Compound, Case, Method, Remark, Result
adsorbate-free amorphous Al₂O₃, "reaction [C6H6N]* + HfCl4 → Cl* + [C6H6N]HfCl3 at a full inhibitor layer of aniline (bound by aniline → C6H6N* + H*; 2.7 per nm²), less one molecule per cell,, lateral cell area: 1.11 nm²", r2SCAN+rVV10, not checked against measurements; one patch of a glass that a learned potential made, reaction energy (from the separated reactants to the separated products) 0.32 eV
bare Ru(0001), "reaction Ta(NtBu)(NMe2)3 → C10H26N4Ta* + H* (by C-H scission; Ta(NtBu)(NMe2)3 = (tert-butylimido)tris(dimethylamido)tantalum) at a full inhibitor layer of butanethiol (bound by BuSH → C4H9S* + ½ H2; 5.7 per nm²), 1.57 nm² cell, gas at 10 Pa", transition-state theory on optB88-vdW//r2SCAN+rVV10, "not checked against measurements; a surface atom is drawn up, over an unknown barrier; from a constrained structure, not a true saddle; the final products' energy is unknown; with estimated vibrations", "log10 of the net rate per site in s⁻¹, ignoring competing reactions (150 °C) -57.6; log10 of the net rate per site in s⁻¹, ignoring competing reactions (250 °C) -48.0; log10 of the net rate per site in s⁻¹, ignoring competing reactions (350 °C) -41.4"